Calculated properties

Compound  System  Theory  Remark  O 1s core-level shift from the substrate line (final-state part only) [eV]
hydroxylated wz-ZnO(0001) (5.6 μ-OH nm⁻²)  surface O atom (bonded to H and 2 Zn; 0.2 Å above the adsorbate-free surface's top heavy atom; one of 2 alike) beside the adsorbed product of the step O-H* + AlMe2(OiPr) → O-AlMe(OiPr)* + CH4, at a coverage of 0.92/nm²  r²SCAN ΔSCF on r²SCAN+rVV10 geometries  its lab check passed, but had no case like this; the slab has an unscreened polarization field; the product may have lower forms  1.01